crystal  symmetry  functional  remark  energy relative to the P2/c order [meV/atom]
InNbO4  P21212  RPA@r²SCAN  -  93.25
Sn3GeTe4  Cmmm, #65  WC  doubtful: it includes the strain energy of another functional's geometry  -0.917